With dielectric-dependent r2SCAN hybrid on r2SCAN geometries, we obtain for the In vacancy at the P core of the Lomer dislocation in InP in F-43m (Burgers vector 1/2⟨110⟩, line along ⟨110⟩, glide plane (001), core structure: 5/7 ring, one defect per 16.7 Å of line) (remark: the same calculation in r2SCAN missed its lab check in Si; includes the potential of a charged line, which depends on the cell; the crystal between the cell's cores is strongly sheared; a neighbour fills the vacancy at the core or in the bulk) a segregation energy to the dislocation for charge state +1, sign chosen so that positive means attraction of 2.28 eV.
With r2SCAN, we obtain for B interstitial at the C-core Lomer dislocation in SiC in F-43m (Burgers vector 1/2⟨110⟩, line along ⟨110⟩, glide plane (001), core structure: 5/7 ring, one defect per 12.3 Å of line) (remark: this method missed its lab check in Si; the crystal between the cell's cores is strongly sheared) a binding energy to the dislocation (positive = attractive) at a Fermi level 0.34 eV above the VBM of 2.42 eV and a binding energy to the dislocation (positive = attractive) at a Fermi level 1.66 eV above the VBM of 3.83 eV.
Calculations on interstitial Cu at the Frank partial of vacancy type in Si in Fd-3m (Burgers vector 1/3⟨111⟩, line along ⟨110⟩, fault plane (111), core structure: 5/7 ring, with every atom fourfold, one defect per 15.4 Å of line) with dielectric-dependent r2SCAN hybrid on r2SCAN geometries (remark: the same calculation in r2SCAN missed its lab check) yield a segregation energy to the dislocation for charge state +1, sign chosen so that positive means attraction of 0.49 eV.
With r2SCAN, we obtain for Zn replacing Ga at an edge-type threading dislocation with an a-type Burgers vector in GaN in P63mc (Burgers vector 1/3⟨11-20⟩, line along [0001], glide plane (1-100), core structure: 5/7 ring, one defect per 10.4 Å of line) (remark: this method missed its lab check in Si) a defect–dislocation binding energy (>0 attractive), Fermi level 51% up the band gap, core charge +1, bulk charge -1 of 1.07 eV, a segregation energy to the dislocation for charge state +1, sign chosen so that positive means attraction of 3.33 eV, a segregation energy to the dislocation for charge state 0, sign chosen so that positive means attraction of 1.78 eV and a segregation energy to the dislocation for charge state -1, sign chosen so that positive means attraction of 0.52 eV.